First-principles data

- methylated amorphous SiO2 (a model of SiOCH), with 2.8 Si-CH3 and 1.4 OH per nm², carrying the product of Ru(chd)(CO)3 → Ru(chd)(CO)2* + CO, H2 adsorbed, simulation cell cross-section 1.45 nm²: r²SCAN+rVV10 (remark: not checked against measurements; one patch of a glass that a learned potential made; the slab may have a lower form) ΔE_ads for the molecularly adsorbed state (negative = stable) -0.08 eV
- gas-phase reaction GeF2(OH)2 → GeF(OH)2 + F: a collision-limit estimate on PBE0-D3(BJ) (remark: not checked against measurements) maximum possible log10 k∞ at 200 °C, k∞ in s⁻¹ -38.9, maximum possible log10 k∞ at 300 °C, k∞ in s⁻¹ -29.1, maximum possible log10 k∞ at 400 °C, k∞ in s⁻¹ -22.2
- amorphous oxide with a metal composition of In:Ga:Zn = 4:2:3, In atom (with a share of the trapped electrons; neighbours O at 2.09, 2.16 and 2.33 Å; nearest metal Zn at 2.63 Å; 4.2 Å from the defect) at interstitial H (charge -1; as a hydroxyl; nearest metals Ga at 2.2 Å, Zn at 2.2 Å, Ga at 2.5 Å, Zn at 2.6 Å and In at 3.1 Å): HSE06 ΔSCF on r²SCAN geometries (remark: not checked against measurements; a learned potential made the glass; metals trap two of the electrons, and in HSE06 such forms are almost never as stable as charge +1; includes a lasting rearrangement of the glass; without the cell's charged background, about 0.2 eV higher per unit of positive charge) In 3d binding energy relative to the average for indium in the defect-free film 0.09 eV
- wurtzite Al0.75Sc0.25N containing 16.7 at.% gallium relative to total cations, (0001) film, in-plane biaxial strain 0%, a single quasi-random Al28Sc12Ga8N48 configuration: HSE06 on r²SCAN+rVV10 geometries (remark: this method missed its lab check) calculated Eg (counting any defect levels) 4.79 eV
- Ga-Zn-O in the amorphous phase (Ga:Zn at. ratio 1:2), Zn atom (neighbours O at 1.92, 1.94, 2.01 and 2.02 Å; nearest metal Zn at 2.74 Å), quenched, defect-free, sample ID 1: r²SCAN ΔSCF (remark: not checked against measurements; a learned potential made the glass) Zn 2p binding energy relative to the average for zinc in the defect-free film 0.34 eV
- the reaction N2* → 2 N* on Ru(10-15): harmonic transition-state theory on optB88-vdW//rev-vdW-DF2 (remark: the same calculation in rev-vdW-DF2 missed its lab check on barriers) log10(kf/s⁻¹) at 200 °C 7.4, log10(kf/s⁻¹) at 300 °C 8.4, log10(kf/s⁻¹) at 400 °C 9.1, log10 of the reverse rate constant in s⁻¹ at 300 °C, per site at unit coverages -2.9, log10 of the reactive sticking probability at 300 °C -0.8
- Cl on O's site in amorphous In-Ga-Zn oxide (In:Ga:Zn = 5:1:6), at an O site originally bonded to Ga at 1.82 Å, In at 2.13 Å, In at 2.19 Å, Fermi level at the conduction band minimum, against ½Cl2 and ½O2: HSE06 (relaxed in HSE06) (remark: a learned potential made the glass; not checked against measurements; one site in one model) E_form, charge state +1 1.43 eV, E_form, charge state -1 4.37 eV
- the gas-phase reaction Mo(SiH3)F5 → MoF5 + SiH3: a collision-limit estimate on ωB97M(2)//PBE0-D3(BJ) (remark: not checked against measurements) maximum possible log10 k∞ at 200 °C, k∞ in s⁻¹ 7.5, maximum possible log10 k∞ at 300 °C, k∞ in s⁻¹ 9.4, maximum possible log10 k∞ at 400 °C, k∞ in s⁻¹ 10.8
- bare Cu(111), reaction Hf(NEtMe)4 → C12H31HfN4* + H* (by C-H scission; Hf(NEtMe)4 = tetrakis(ethylmethylamido)hafnium) at a full inhibitor layer of butanethiol (bound by BuSH → C4H9S* + ½ H2; 6.1 per nm²), less one molecule per cell,, 1.48 nm² cell, gas at 10 Pa: transition-state theory on rev-vdW-DF2//r²SCAN+rVV10 (remark: not checked against measurements; a surface atom is drawn up, over an unknown barrier; an unconfirmed saddle; assumes that the H is carried off; with estimated vibrations) log10 of the net rate per site in s⁻¹ at 150 °C, ignoring competing reactions -25.3, log10 of the net rate per site in s⁻¹ at 250 °C, ignoring competing reactions -21.3, log10 of the net rate per site in s⁻¹ at 350 °C, ignoring competing reactions -18.5
- an isolated pair of neutral V and Cu atoms, lowest electronic state found, head-on collision, by centre-of-mass energy: scalar-relativistic CCSD(T) (remark: not checked against measurements; less sure, as one determinant describes the pair poorly) turning-point distance for a collision energy of 30 eV 1.184 Å
- Nb at the bcc Mo Σ11 (113)[1-10] symmetric tilt boundary, replacing molybdenum 1.3 Å from the grain-boundary plane, one solute atom for every 0.99 nm²: r²SCAN (remark: this method missed its lab check) energy of the segregated solute minus that of the solute on a substitutional site in bulk Mo -0.01 eV
- amorphous oxide with a metal composition of In:Ga:Zn = 1:3:6, Ga atom (neighbours O at 1.80, 1.83 and 1.85 Å; H at 1.66 Å; nearest metal Zn at 3.09 Å; 1.66 Å from the defect) at an O vacancy holding two H (charge 0; as two H on metals; the missing O was bonded to 1 In, 1 Ga and 2 Zn; nearest metals Ga at 1.8 Å, Zn at 1.8 Å, Zn at 2.5 Å, In at 2.9 Å and Zn at 3.5 Å): r²SCAN (remark: such values missed their lab check; a learned potential made the glass; includes a lasting rearrangement of the glass) ⁷¹Ga C_Q 17.1 MHz, asymmetry parameter η of the electric field gradient tensor 0.55
- zinc-blende InP [F-43m], vacancy of In, charge -2, spin 1/2, about C3v symmetry: r²SCAN on HSE06 geometries total spin-up minus spin-down population of the In atoms 0.04 electrons, total spin-up minus spin-down population of the P atoms 0.96 electrons
- electron-impact fragmentation of NiHI gas into the cation NiI⁺ and the atomic anion H⁻: B2GP-PLYP-D3(BJ)//ωB97X-D3(BJ) (remark: not checked against measurements; a ground state's spin is unsure; an electronic state is unsure) thermochemical threshold at 0 K 10.38 eV
- ZnInGaO4 [R3m], In vacancy, ordered cell, q = -3, no phonon-electron scattering, isotropic average: HSE06 (partly with r²SCAN force constants) + T-matrix and Boltzmann transport (remark: the same calculation in r2SCAN missed its lab check on dopants that give free carriers; the defect's scattering is probably a little low; the real, disordered material conducts heat much less well; a lower structure may have been missed; this charge state may not be the stable one) defect concentration giving ΔκL/κL,0 = −10% at 300 K 1.8e+19 cm⁻³, defect concentration giving ΔκL/κL,0 = −50% at 300 K 2.7e+20 cm⁻³
- InGaZnO4 (R3m) with Zr on 6.25% of the In sites (7.7×10²⁰ cm⁻³), crystal with Ga and Zn in separate layers, periodic array of neutral dopants, at the undoped r2SCAN lattice, no spin-orbit coupling: TASK on r²SCAN geometries (remark: not checked against measurements) number of conduction electrons per impurity atom 1
- Si22C22O33H66 supercell representing low-k OSG (SiCOH) with one terminal methyl per Si, reaction Si-O + HBr → Si-Br + H-O of one molecule with one Si-O bond, scission of a representative 1.63 Å bond, with 3 O and 1 C around the attacked silicon and 2 Si subtending 130° at the leaving oxygen: r²SCAN+rVV10 (remark: the glass is a bond-switching model) ΔZPE of the pre-reaction complex (vs. free molecule + bare glass) 0.05 eV, ZPE correction to the reaction energy (from the gas-phase molecule and pristine glass) 0.13 eV
- ZrO2 [Pca21], fluorine dopant on an oxygen site (FO), at the 4a Wyckoff position with 3 Zr + 1 O neighbours, average distance 2.23 Å: DD-RSH-CAM d_min(F–Zr), q = +1 2.15 Å, fluorine displacement from the lattice site in the +1 charge state 0.05 Å, d_min(F–Zr), q = 0 2.20 Å, fluorine displacement from the lattice site in the 0 charge state 0.04 Å
- diamond (C), calcium at a substitutional site (CaC), defect charge -1, spin moment 1 μB, 1×10²⁰ defects per cm³, phonon-electron scattering not included: HSE06 (partly with r²SCAN force constants) + T-matrix and Boltzmann transport (remark: the same calculation in r2SCAN missed its lab check on dopants that give free carriers; leaves out scattering by the defect's spin or reorientation; from a small supercell, whose images affect the defect strongly) lattice thermal conductivity at 300 K with defect scattering from the mass difference only 910 W/(m K), phonon thermal conductivity at 300 K with defect-induced force-constant changes but no mass difference 588 W/(m K)
- a shorted capacitor of polar (Pca21) HfO2 (111) between Mo-ended MoN(0001) electrodes, 6 cation planes thick, NiAs-type MoN strained to fit the film, abrupt single-domain model, polarization counted from cubic fluorite: PBEsol on r²SCAN+rVV10 geometries (remark: the same calculation in HSE06 missed its lab check; the electrode is strained by up to 5.9%) electron SBH at the interface on the tail side of the polarization vector 1.44 eV, electron Schottky barrier height with polarization pointing toward the interface 1.34 eV, φBp at the interface where P points from the electrode into the film 2.92 eV, hole barrier height for polarization directed toward the interface 3.02 eV
- MgO [Fm-3m], interstitial H next to interstitial H, charge +1, spin 1/2, about D2h symmetry, nucleus: Mg with 2 H at 1.91 Å and 4 O at 1.95 to 2.07 Å, 2.51 Å from the atom with the most spin, mean of 2 alike: PBEsol on HSE06 geometries (remark: this charge is never the stable one) ²⁵Mg nuclear quadrupole coupling constant 3.53 MHz, Voronoi spin population of the atom 0.023 electrons
- clean W(110), inhibitor layer of trimethoxy(phenyl)silane (bound by SiPh(OMe)3 → SiC9H13O3* + ½ H2), simulation cell cross-section 1.48 nm²: RPBE//r²SCAN+rVV10 (remark: r2SCAN+rVV10 missed its lab check on layers' densities and losses; a molecule has in effect broken) ΔE per molecule added, θ = 0.7 → 1.3 nm⁻² 0.85 eV, ΔE per molecule added, θ = 1.3 → 2 nm⁻² 1.43 eV
- wurtzite GaN containing 16.7 at.% gadolinium relative to total cations, (0001) film, equibiaxial strain -3%, one SQS realization (Ga40Gd8N48), single polarization domain: DFT-LDA (remark: not checked against measurements) elastic stiffness C11 313 GPa, elastic stiffness C12 165 GPa, elastic stiffness C13 130 GPa, elastic stiffness C33 344 GPa, elastic stiffness C44 60 GPa
- thermal ALD of Rh on Rh(111) from RhCp(CO)2, then O3, doses: 10 Pa for 2 s then 100 Pa for 10 s, with 5 s purges: a mean-field microkinetic model on rev-vdW-DF2 (worse than guessing on published processes) (remark: this model missed its lab check; the model has no sink for the precursor's carbon, so any that stays limits growth; rests on which adsorbates are assumed to crowd each other; the precursor may go on decomposing, so the real window may end far lower; the film may be impure) minimum ALD-window substrate temperature (50–400 °C scanned) 125 °C
- O vacancy in the vicinity of the a-InGaZnO4/a-HfO2 interface, 6.7 Å into the amorphous InGaZnO4 from interface 2, total charge 0, reaction: the O vacancy + H2 → 2 H on its cations: r²SCAN + transition-state theory with a kT/h prefactor (remark: one path at one site in one model; may include a change elsewhere in the stack; the products have a lower arrangement; not checked against measurements) log10(k_reverse [s⁻¹]) at 125 °C, incl. ZPE -0.2, log10(k_reverse [s⁻¹]) at 400 °C, incl. ZPE 5.4
- the gas-phase reaction WCl5(NiPr2) → WCl5 + NiPr2: ωB97M(2)//PBE0-D3(BJ) (remark: not checked against measurements; spin-orbit coupling is treated only roughly) bond dissociation energy at 298 K (as an enthalpy) 199.4 kJ/mol
- Ga-Zn-O in the amorphous phase (Ga:Zn at. ratio 1:5), O atom (bonded to 3 Zn; 3.93 Å from the defect) at interstitial H (charge -1; as a hydroxyl; nearest metals Zn at 2.4 Å, Zn at 2.4 Å, Zn at 2.6 Å, Zn at 2.6 Å and Zn at 3.3 Å): LAK on r²SCAN geometries (remark: such values missed their lab check; a learned potential made the glass; it may ionize in a larger cell; metals trap two of the electrons, and in HSE06 such forms are almost never as stable as charge +1; includes a lasting rearrangement of the glass) ¹⁷O QCC (C_Q) 4.00 MHz
- wurtzite AlN alloyed with Li and Ti at 2.08% and 4.17% of the cation sites, respectively, stress-free, Al45Ti2LiN48 SQS supercell, one configuration: GGA-PBEsol (remark: the same calculation in r2SCAN+rVV10 missed its lab check) kt2 (electromechanical coupling) 8.9 %
- wurtzite ZnO [P63mc], sulfur dopant on an oxygen site (SO), charge q = 0, n_def = 1×10²⁰ cm⁻³: PBEsol (partly with r²SCAN force constants) + T-matrix and Boltzmann transport (remark: the same calculation in r2SCAN missed its lab check) mean phonon-defect scattering rate at 1.5 THz (force-constant perturbation only) 1.1 ns⁻¹, mean phonon-defect scattering rate at 2 THz (force-constant perturbation only) 6.9 ns⁻¹, mean phonon-defect scattering rate at 3 THz (force-constant perturbation only) 29 ns⁻¹, mean phonon-defect scattering rate at 4 THz (force-constant perturbation only) 24 ns⁻¹
- Ni2Si [Pnma], oxygen interstitial (O_i), O incorporated from H2O with loss of H2, at its preferred site coordinated to 2 Si and 4 Ni: r²SCAN+rVV10 on rescaled r²SCAN geometries (remark: not checked against measurements) dissolution energy neglecting zero-point vibrations 2.47 eV, energy of solution corrected for zero-point vibrations using r2SCAN frequencies 2.24 eV
- Ga DB (As_2O back-bonded) near Al2O3/GaAs(001) with Ga termination, 0.5 Å into GaAs from its cation-terminated (001) underside, which forms interface 2 with Al2O3: HSE (remark: one site in one model; this method failed its lab check on Si and SiC) defect transition level above the valence band of GaAs for charge 0 → -1, without lattice relaxation after the transition 1.66 eV, E_rel (q: 0 → -1, after the vertical transition) 0.61 eV, defect transition level above the valence band of GaAs for charge -1 → 0, without lattice relaxation after the transition 0.36 eV, E_rel (q: -1 → 0, after the vertical transition) 0.69 eV, ΔQ between the relaxed geometries of charge states 0 and -1 4.5 amu^½ Å
- Ir3Ge7-type Mo3Sb7, after r2SCAN structural relaxation: LAK average Fermi velocity 2.52 ×10⁵ m/s